{"compound": "clean Si(111)-2x2, adatom model", "system": "reaction H2S(g) → SH* + H* (dissociative adsorption; SH goes to the Si adatom and H to the Si rest atom) at an adatom and the nearest rest atom (bare Si and bare Si), A = 1.54 nm² per surface cell", "method": "RPBE//r2SCAN+rVV10", "remark": "r2SCAN+rVV10 missed its lab check on barriers", "activation energy from the adsorbed state [eV]": 0.05, "ΔE_TS with reactants at infinite separation as reference [eV]": -0.02, "backward reaction barrier [eV]": 1.84}
{"compound": "Ge(111), with one H on each top Ge atom", "system": "etch step (*Ge)GeH2Cl + HCl(g) → *GeH + GeH2Cl2(g) (HCl breaking the last Ge-Ge back bond), 1.25 nm² cell", "method": "r2SCAN+rVV10", "remark": "this method missed its lab check on barriers", "activation energy from the adsorbed state [eV]": 1.71, "saddle-point energy relative to the separated-reactant asymptote [eV]": 1.46, "E_a,rev (from adsorbed products) [eV]": 1.72}
{"compound": "GaAs (110) surface, otherwise clean", "system": "reaction H* + H* → H2(g) (recombinative desorption) at two bonded surface atoms (Ga-H and P-H), A = 1.35 nm² per surface cell", "method": "RPBE//r2SCAN+rVV10", "remark": "r2SCAN+rVV10 missed its lab check on barriers; a higher saddle may lie on the way", "forward reaction barrier, E_a,fwd [eV]": 1.62, "E_a,rev (from adsorbed products) [eV]": 1.38}
{"compound": "hydrogenated amorphous silicon, with 10% H (modelled as H12Si108)", "system": "reaction Si-H + H2S → Si-SH + H2 of one molecule with one Si-H bond, at one 1.49 Å bond picked for a low transition state, with the attacked Si bonded to 1 H and 3 Si, and the leaving H to 1 Si", "method": "PBE0-D3(BJ) on r2SCAN+rVV10 geometries", "remark": "barely checked against measurements; a learned potential made the glass; other bonds change too; probably about 0.2 eV too low, to judge by coupled cluster on molecules", "E_a (from the molecule's lowest state next to the bond) [eV]": 1.59}
{"compound": "β-Si3N4(0001) with 6.0 NH2 and 6.0 NH per nm²", "system": "reaction Si-N-H* + AlCl3 → Si-N-AlCl2* + HCl (next cycle's ligand exchange; following N-H* + SiCl4 → N-SiCl3* + HCl and then N-SiCl3* + NH3 → N-SiCl2(NH2)* + HCl and then N-SiCl2(NH2)* + NH3 → N-SiCl(NH2)2* + HCl and then N-SiCl(NH2)2* + NH3 → N-Si(NH2)3* + HCl; the grafted Si is bonded to one NH of the surface), 1.50 nm² cell", "method": "r2SCAN+rVV10", "remark": "this method missed its lab check on barriers", "activation energy from the adsorbed state [eV]": 0.82, "saddle-point energy relative to the reactant asymptote [eV]": -1.66, "activation barrier for the reverse reaction, starting from the adsorbed products [eV]": 0.07, "overall barrier height including desorption, max(E_j − E_i) over all states i and later states j [eV]": 1.17}
{"compound": "AlN(10-10), with one NH2 on each top Al and one H on each top N", "system": "reaction N-AlMeCl* + H → N-AlCl* + CH4 (ligand's removal by a hydrogen atom; following N-H* + AlMe2Cl → N-AlMeCl* + CH4; the grafted Al is bonded to one N and one NH2 of the surface), 0.93 nm² cell", "method": "r2SCAN+rVV10", "remark": "not checked against measurements", "activation energy from the adsorbed state [eV]": 0.78, "saddle-point energy relative to the reactant asymptote [eV]": 0.65, "activation barrier for the reverse reaction, starting from the adsorbed products [eV]": 2.09, "overall barrier height including desorption, max(E_j − E_i) over all states i and later states j [eV]": 0.78}
{"compound": "GaAs (110) surface, otherwise clean", "system": "reaction AsH2C(CH3)3(g) + CH3* → AsHC(CH3)3* + CH4(g) (exchange with a surface group; the molecule's H atom bonds to the surface group's C atom, and the rest of the molecule stays on the surface) at a surface Ga atom, H on an adjacent As, 1.35 nm² surface cell", "method": "r2SCAN+rVV10", "remark": "not checked against measurements", "activation energy from the adsorbed state [eV]": 1.21, "ΔE_TS with reactants at infinite separation as reference [eV]": 0.11, "E_a,rev (from adsorbed products) [eV]": 1.22}
{"compound": "OH-terminated anatase TiO₂(001) with 4.7 terminal OH groups per nm²", "system": "reaction O-H* + AlCl3 → O-AlCl2* + HCl (first ligand exchange), A = 1.28 nm² per surface cell", "method": "HSE06-D3(BJ)//r2SCAN+rVV10", "remark": "r2SCAN+rVV10 missed its lab check on barriers", "activation energy from the adsorbed state [eV]": 0.94, "ΔE_TS with reactants at infinite separation as reference [eV]": -1.44, "reverse activation energy from an intermediate [eV]": 0.68}